monoclinic hafnium(IV) oxide in P21/c, Y_Hf–W_Hf complex, charge -1, spin 1, about C1 symmetry, nucleus: W with 7 O at 1.99 to 2.19 Å, part of the defect and with the most spin / hybrid DFT (HSE06) (remark: transition-metal guests' couplings missed their lab check; the orbital term is left out, and may be large; the isotropic part lacks core polarization; in a test radical the isotropic part was over 25% off the all-electron value) / axial part b of the tungsten-183 hyperfine interaction (A∥ = a_iso + 2b): 10.0 MHz